Simulation summary

Q: What does PBEsol on rescaled r2SCAN geometries give for an unsupported Ø 0.44 nm nanowire with [10-10] axial orientation, made of hexagonal MoP in P-6m2 (modeled as a periodic Mo3P3 cell of 6 atoms) (remark: partly reconstructed from the ideal cut)?
A: The largest atomic magnetic moment is 0.38 μB, the lowest atomic magnetic moment (negative if opposed to the largest) is -0.02 μB and the net sum of the atomic magnetic moments (per 6-atom cell) is 0.71 μB.

Task: estimate the r2SCAN result for the F dopant at the O site of amorphous In-Zn-O with cation ratio In:Zn = 2:1 (in place of an O atom that was bonded to four In atoms at 2.13, 2.17, 2.18 and 2.24 Å) (remark: a learned potential made the glass; not checked against measurements; one site in one model).
Answer: reaction energy of filling the O vacancy (negative if favourable) (from ½F2, charge +2 when empty and +1 when filled, Fermi level at the conduction band minimum) -3.41 eV

Q: What does ωB97X-D3(BJ) give for gaseous TiCp(NH2)⁺ (doublet, cation of: amido(cyclopentadienyl)titanium)?
A: The shortest Ti-C distance (center to ligand) is 2.260 Å, the longest Ti-C distance (center to ligand) is 2.364 Å, the Ti-N distance is 1.870 Å and the Cp-Ti-N angle is 163 degrees.

Task: estimate the r2SCAN result for N segregated at the Σ7 (321)[-111] symmetric tilt grain boundary in fcc Rh (most favorable interstitial site, 1 solute per 0.81 nm² of boundary) (remark: this method missed its lab check).
Answer: segregation energy from an interstitial site in bulk Rh (negative if bound) -0.95 eV

Q: What does harmonic transition-state theory on RPBE//rev-vdW-DF2 give for the reaction Ta((CH3)3CN)(N(CH3)2)3* → Ta((CH3)3CN)(N(CH3)2)2* + N(CH3)2* on Al-terminated Al3Ta(110) (remark: the reactant is unbound in this method, so this means little)?
A: The log10 of the forward rate constant in s⁻¹ (200 °C) is 9.3, the log10 of the forward rate constant in s⁻¹ (300 °C) is 10.1 and the log10 of the forward rate constant in s⁻¹ (400 °C) is 10.6.

Task: estimate the r2SCAN result for N-site Ge in wurtzite GaN (spin-polarized, total moment 0 μB at charge state +5 and 1 μB at charge state +4, not the lowest-energy structure but a metastable one at charge state +5) (remark: it has rearranged away from the named sites; the same atoms are lower as another defect; one charge is never the lowest (negative U); an unsure charge correction; one charge would lose its carrier to a band).
Answer: mass-weighted displacement ΔQ between the charge states (+5/+4) 2.33 amu^½ Å and largest displacement of an atom between the charge states (+5/+4) 0.16 Å

Task: estimate the r2SCAN result for interstitial In in amorphous SiOCN containing 11% H (charge state q = +2, lowest-energy site per supercell, averaged over supercells) (remark: the glass is a bond-switching model; charge or spin leaves the guest in some cells).
Answer: Bader charge of In 1.12 e and net spin moment 1 μB

Q: What does HSE06 give for As on In's site in zinc-blende InP in F-43m (in its lowest form at each charge)?
A: The relaxation volume (charge +1, Fermi level at the valence band top) is -3.0 Å³, the relaxation volume (charge +1, Fermi level at the conduction band bottom) is 11.2 Å³, the slope of the formation energy with tensile biaxial strain in the (001) plane (charge +1, Fermi level at the valence band top) is 12 meV/% and the slope of the formation energy with tensile strain under uniaxial stress along [110] (charge +1, Fermi level at the valence band top) is 6 meV/%.

Task: estimate the r2SCAN+rVV10 result for Zn and Hf co-doped wurtzite AlN (16.7% and 16.7% of cation sites, respectively) ((0001) film, +2% epitaxial strain, one Al32Zn8Hf8N48 SQS supercell).
Answer: effective coordination number of Al 3.9, mean bond length of Al 1.913 Å, effective coordination number of Zn 3.9, mean bond length of Zn 2.054 Å, effective coordination number of Hf 4.0 and mean bond length of Hf 2.061 Å

Q: What does HSE06 on r2SCAN geometries give for an In atom (neighbours O at 2.15, 2.18, 2.20, 2.23 and 2.33 Å; H at 1.84 Å; nearest metal In at 3.15 Å; 1.84 Å from the defect) at interstitial H (charge -1; as H on metal; nearest metals In at 1.8 Å, In at 2.3 Å, Ga at 3.2 Å, Zn at 3.5 Å and Ga at 3.5 Å) in amorphous InGaZnO4 with a low mass density of 5.53 g cm⁻³ (remark: such values missed their lab check, which had only other elements; a learned potential made the glass; usually not the lowest form at this charge)?
A: The quadrupole coupling C_Q of ¹¹⁵In is -140 MHz and the field-gradient asymmetry η is 0.41.

Q: What does r2SCAN molecular dynamics give for the recoil ejection of NH2 from the surface of rearranged form of α-cristobalite SiO2(101) with NH2 (1.63 nm² cell, 0 K, one simulation of a 6.516 eV kick along the outward normal to the whole NH2 unit, which is anchored by 1 N-Si bond and whose N sits 0.89 Å below the top atom)?
A: The kinetic energy of the NH2 along the normal (at 6.23 fs) is 4.80 eV, the kinetic energy of the NH2 along the normal (at 14.63 fs) is 2.45 eV, the kinetic energy of the NH2 along the normal (at 24.56 fs) is 1.18 eV, the kinetic energy of the NH2 along the normal (at 39.56 fs) is 0.75 eV and the kinetic energy of the NH2 along the normal (at 58.04 fs) is 0.57 eV.

Q: What does r2SCAN+rVV10 give for the reaction RuO4 → RuO3* + O* at a full inhibitor layer of pyrrole (bound by pyrrole → C4H4N* + ½ H2; 4.0 per nm²), less one molecule per cell, on bare Cu(111) (1.48 nm² cell)?
A: The reacting Ru-O distance at the transition state is 2.86 Å, the reacting Ru-Cu distance at the transition state is 3.12 Å and the reacting O-Cu distance at the transition state is 1.87 Å.